Relaxed structures from a DFT study of the aqueous cleavage of the Si-O bond of Si(OH)3-OSiH3 (a cluster model of SiO2) by acid hydrolysis with H3O⁺; 6 further explicit waters

They can include metastable forms and fragments. Learned potentials proposed many of the starting structures.

The reactants' complex (21 H, 11 O and 2 Si atoms, charge +1, singlet), relaxed in B3LYP-D4 in a continuum of water:
34
pbc="F F F"
O -0.74 0.106 1.866
Si 0.01 1.263 0.984
O -0.361 1.019 -0.6
O 1.605 1.215 1.266
O -0.509 2.735 1.434
Si -1.322 4.12 1.078
O 0.069 -2.716 -0.765
O 1.594 1.018 -2.454
O 2.838 -1.137 0.992
O 0.411 -2.366 1.76
O 2.177 -1.551 -1.702
O -3.165 -0.734 1.167
O -1.873 -1.107 -1.263
H -0.045 -1.506 1.937
H 0.354 1.099 -1.282
H 2.092 0.348 1.162
H -0.652 5.243 1.773
H -1.312 4.357 -0.386
H -2.723 4.007 1.551
H -2.925 -0.923 0.231
H 0.895 -2.282 -1.183
H -0.735 -2.131 -1.015
H 2.326 1.639 -2.306
H 1.3 1.182 -3.365
H 2.157 -1.712 1.396
H 2.756 -1.319 0.031
H 0.18 -2.647 0.252
H 0.063 -3.009 2.397
H 2.699 -2.023 -2.37
H 2.002 -0.647 -2.065
H -1.688 -0.136 1.654
H -3.858 -0.058 1.122
H -1.378 -0.255 -1.137
H -2.242 -1.089 -2.16

The products' complex (21 H, 11 O and 2 Si atoms, charge +1, singlet), relaxed in B3LYP-D4 in a continuum of water:
34
pbc="F F F"
O -0.743 2.338 3.158
Si -0.903 1.099 2.1
O -2.498 0.834 1.872
O -0.226 1.617 0.7
O 1.992 0.54 -0.455
Si 3.513 0.561 0.236
O -0.117 -0.206 2.683
O -1.256 1.548 -1.829
O -2.922 -1.47 0.437
O -1.67 -0.932 -1.78
O 1.379 1.707 -2.781
O -0.61 -2.523 1.363
O 0.638 -1.802 -0.968
H -1.158 2.259 4.03
H -2.761 0.032 1.36
H 1.852 0.991 -1.336
H 3.953 1.958 0.466
H 4.486 -0.127 -0.646
H 3.377 -0.16 1.519
H -0.269 -1.088 2.257
H 1.183 -0.999 -0.78
H 0.619 1.213 0.387
H -1.016 1.69 -0.881
H -0.398 1.657 -2.298
H -3.745 -1.982 0.445
H -2.221 -2.039 0.847
H -1.534 0.112 -1.833
H -2.256 -1.129 -0.975
H 1.733 2.6 -2.924
H 1.627 1.205 -3.574
H -0.396 -3.386 1.747
H -0.069 -2.436 0.542
H -0.759 -1.315 -1.545
H 1.174 -2.368 -1.546

An intermediate (21 H, 11 O and 2 Si atoms, charge +1, singlet), relaxed in B3LYP-D4 in a continuum of water:
34
pbc="F F F"
O -0.787 -2.638 -0.069
Si -0.579 -1.288 0.885
O -1.795 -0.13 0.952
O 0.961 -0.901 1.434
O -1.05 -2.084 2.322
Si -1.557 -3.573 2.758
O 0.92 2.104 -2.775
O -1.345 2.514 0.554
O -0.043 -0.291 -0.669
O -1.593 0.872 -2.499
O 2.576 1.099 0.658
O 1.013 2.9 -0.341
O 2.353 -0.108 -1.819
H -0.595 -2.529 -1.011
H -2.411 -0.278 1.685
H 1.157 -1.287 2.3
H -1.806 -3.562 4.222
H -2.821 -3.951 2.072
H -0.537 -4.615 2.465
H 1.5 1.318 -2.678
H -1.513 1.55 0.723
H 0.013 1.729 -2.832
H 1.642 2.232 0.105
H 0.069 2.746 0.049
H -0.695 0.073 -1.326
H 0.847 -0.372 -1.106
H -2.312 1.426 -2.153
H -2 0.321 -3.187
H 3.218 1.34 1.343
H 2.007 0.374 1.034
H -1.509 2.961 1.399
H 0.974 2.633 -1.339
H 2.795 0.26 -1.024
H 2.905 -0.842 -2.131

An intermediate (21 H, 11 O and 2 Si atoms, charge +1, singlet), relaxed in B3LYP-D4 in a continuum of water:
34
pbc="F F F"
O -0.493 0.991 1.602
Si 0.755 0.524 0.627
O 2.329 0.529 1.127
O 0.393 -0.03 -0.886
O 0.709 -1.234 1.349
Si 1.979 -2.076 2.1
O 0.857 2.248 0.034
O -1.408 -2.518 0.854
O 2.568 2.73 -1.867
O -2.112 0.797 -1.644
O -1.415 3.264 -0.674
O 0.226 -2.681 -1.406
O -3.357 -0.832 0.196
H -0.87 0.317 2.184
H 2.821 1.362 1.103
H 0.38 -1.007 -1.065
H 1.379 -3.388 2.432
H 2.388 -1.371 3.328
H 3.101 -2.25 1.158
H -0.022 2.696 -0.232
H 1.526 2.432 -0.703
H -0.176 -1.764 1.199
H -1.711 -3.137 1.535
H -2.172 -1.9 0.654
H 2.785 1.924 -2.364
H 3.42 3.049 -1.527
H -2.321 0.66 -2.58
H -1.188 0.469 -1.518
H -1.319 3.939 -1.364
H -1.806 2.476 -1.125
H -0.204 -2.856 -2.257
H -0.451 -2.883 -0.727
H -3.62 -0.26 0.933
H -2.973 -0.222 -0.48
